Simulation summary

When an In atom (bonded to 6 O; 2.59 Å from the defect) at interstitial H (charge -1; as a hydroxyl; nearest metals In at 2.6 Å, In at 2.6 Å, In at 3.0 Å, In at 3.0 Å and Ga at 3.2 Å) in In-Ga-O in the amorphous phase (In:Ga at. ratio 3:1) is calculated with DFT (r2SCAN) (remark: such values missed their lab check, which had only other elements; a learned potential made the glass; it may ionize in a larger cell; metals trap two of the electrons, and in HSE06 such forms are almost never as stable as charge +1; includes a lasting rearrangement of the glass), the quadrupole coupling C_Q of ¹¹⁵In is 189 MHz and the field-gradient asymmetry η is 0.82.
When an In atom (bonded to 5 O; 2.68 Å from the defect) at interstitial H (charge -1; as a hydroxyl; nearest metals Zn at 2.5 Å, In at 2.7 Å, In at 2.9 Å, In at 2.9 Å and In at 3.1 Å) in In-Zn-O in the amorphous phase (In:Zn at. ratio 5:1) is calculated with LAK on r2SCAN geometries (remark: such values missed their lab check, which had only other elements; a learned potential made the glass; it may ionize in a larger cell; metals trap two of the electrons, and in HSE06 such forms are almost never as stable as charge +1; includes a lasting rearrangement of the glass), the quadrupole coupling C_Q of ¹¹⁵In is 317 MHz.
When an In atom (bonded to 6 O; 3.12 Å from the defect) at an O vacancy holding two H (charge 0; as two H on metals; the missing O was bonded to 1 In and 2 Ga; nearest metals Ga at 2.0 Å, Ga at 2.2 Å, In at 2.7 Å, In at 3.4 Å and In at 3.6 Å) in a-InGaZnO (In:Ga:Zn = 3:1:1) is calculated with DFT (r2SCAN) (remark: such values missed their lab check, which had only other elements; a learned potential made the glass), the quadrupole coupling C_Q of ¹¹⁵In is 259 MHz and the field-gradient asymmetry η is 0.28.
When an In atom (bonded to 5 O; 2.96 Å from the defect) at an O vacancy (charge 0; the missing O was bonded to 3 In and 1 Zn; nearest metals In at 2.0 Å, In at 2.1 Å, In at 2.5 Å, Zn at 2.8 Å and In at 3.0 Å) in In-Zn-O in the amorphous phase (In:Zn at. ratio 2:1) is calculated with HSE06 on r2SCAN geometries (remark: such values missed their lab check, which had only other elements; a learned potential made the glass; it may ionize in a larger cell), the quadrupole coupling C_Q of ¹¹⁵In is -223 MHz.
We ran HSE06 on r2SCAN geometries on an In atom (bonded to 6 O; 3.77 Å from the defect) at interstitial H (charge -1; as H on metal; nearest metals In at 1.7 Å, Ga at 2.6 Å, In at 2.8 Å, In at 3.0 Å and In at 3.4 Å) in In-Ga-O in the amorphous phase (In:Ga at. ratio 2:1) (remark: such values missed their lab check, which had only other elements; a learned potential made the glass; usually not the lowest form at this charge; includes a lasting rearrangement of the glass) and found that its quadrupole coupling C_Q of ¹¹⁵In is 186 MHz.